Simulation summary

| Compound | System | Functional | QTAIM atomic charge of Nb in the ground state [e] |
|---|---|---|---|
| monoclinic zirconia | Nb$_{\mathrm{Zr}}$-Mg$_{\mathrm{Zr}}$ associate, charge -1, atom: Nb with 7 O at 1.85 to 2.34 Å, part of the defect | DFT (r2SCAN) | 2.80 |